DFT results

4H-SiC (space group P63mc), started as P63mc
functional: GGA-PBEsol
energy per atom referenced to the R3m structure: -0.12 meV per atom